When a (110)-oriented surface of InSb (t_film = 9.2 Å) is calculated with PBEsol, the electron affinity (EA) is 3.86 eV. Experimentally, the (110) surface of InSb (F-43m) has an electron affinity of 4.59 eV (single crystal, (110) face, photoelectric threshold minus gap).